Computed values

formula & space group & system & theory & remark & result \\
\hline
pristine ruthenium (0001) substrate & - & C atom (bonded to 3 H and N; one of 4 alike) of intact adsorbed Zr(NEtMe)4, surface coverage 0.63 nm⁻² & RPBE ΔSCF on r²SCAN+rVV10 geometries & its lab check passed, but had no case like this & E$_B$(C 1s) (E$_F$ = 0, calibrated to one experimental line) 285.31 eV \\
diamond cubic Si & - & pair made of an O interstitial defect and a substitutional S impurity, ground-state structure at each charge state q & DFT-r2SCAN & - & (2+/1+) thermodynamic transition level above the valence band edge 0.18 eV; pressure dependence of the (+2/+1) level above E$_V$, d(E$_T$ − E$_V$)/dP 11 meV/GPa; ∂(E$_{CBM}$ − ε(+2/+1))/∂P -28 meV/GPa \\
the aqueous cleavage of the Si-N bond of Si(NH2)3-NH2 (a cluster model of silicon nitride) by H3PO4 & - & 2 further explicit waters, etchant at 1 mol/L, an alternative to the lowest path found, associative path & ωB97M-V/C-PCM//B3LYP-D4 & this method missed its lab check; ωB97M-V's Si-N barriers are far below those from measured etch rates & ΔG‡ at 25 °C (maximum rise in G from the reactants or any prior minimum) 64.8 kJ mol⁻¹ \\
I loss from SiH$_2$I$_2$* to give SiH$_2$I* and I* on the Si-terminated (112) facet of tetragonal-phase WSi$_2$ already carrying 12.9 O adatoms per nm² & - & 1.24 nm² surface supercell & RPBE//rev-vdW-DF2 & the surface itself rearranges; may include a further rebuilding of the surface; only an estimate, as no saddle converged; it binds differently on the clean surface & transition-state destabilisation relative to the clean surface, both energies referenced to the gas (positive = less stable) 1.63 eV \\
Mo & Im$\bar{3}$m & interstitial C paired with Si substituting for Mo, supercell: 108 sites, separation: 1.82 Å, shared host neighbors: none, Mo neighbors of C: 5 & PBEsol on rescaled r²SCAN geometries & not checked against measurements; the interaction reaches far, so further shells and periodic images may matter & E$_{bind}$ (> 0 attractive, < 0 repulsive) 0.638 eV \\
monoclinic HfO$_2$(001) after amination, with bridge-bonded NH$_2$ at 3.8 nm⁻² and bridge-bonded OH at 3.8 nm⁻² & - & surface O atom (bonded to Hf, and to C of the adsorbate; accepting an H bond from O; 0.6 Å above the adsorbate-free surface's top heavy atom) beside reacted hexafluorobutadiene (split into C4F5 (on O) and F (on Hf)), surface coverage 0.95 nm⁻² & r²SCAN+rVV10 & the surface is metastable, as it has a lower form; other products may be lower & O–Hf bond length 2.15 Å; O–C(ads) bond length 1.34 Å; H···A contact length of the accepted hydrogen bond (D = O) 1.78 Å \\
GaN(10$\bar{1}$0) (clean surface) & - & surface N atom (bonded to 3 Ga, and to C of the adsorbate; level with the adsorbate-free surface's top heavy atom) beside intact adsorbed CO, surface coverage 1.01 nm⁻² & r²SCAN ΔSCF on r²SCAN+rVV10 geometries & its lab check passed, but had no case like this & E$_B$(N 1s) (adsorbate-free surface E$_{vac}$ = 0, calibrated to one experimental line) 402.01 eV; N 1s binding energy shift relative to the substrate peak 0.22 eV; initial-state contribution to the N 1s core-level shift relative to the substrate peak -0.09 eV; final-state (screening) contribution to the N 1s binding energy shift from the substrate line 0.31 eV \\
Hf$_{0.5}$Zr$_{0.5}$O$_2$/SiO$_2$/Si(001) & - & Hf atom (bonded to 6 O at 2.02 to 2.23 Å; 5.7 Å from the defect's centre; 4.8 Å into the amorphous Hf0.5Zr0.5O2 from the SiO2/Hf0.5Zr0.5O2 interface nearest the channel's upper face) at interstitial H (charge +1; 1.4 Å into the amorphous Hf0.5Zr0.5O2 from the SiO2/Hf0.5Zr0.5O2 interface nearest the channel's lower face) in a stack & r²SCAN ΔSCF on HSE06 geometries & atoms' shifts narrowly missed their lab check; one small model of the interface; without the defect, a final state kept from drawing electrons into an empty level; a final state kept from drawing electrons into an empty level; the frozen core made Hf's shifts 21% too large in test molecules & defect-induced shift in the Hf 4f binding energy of the same atom -0.06 eV \\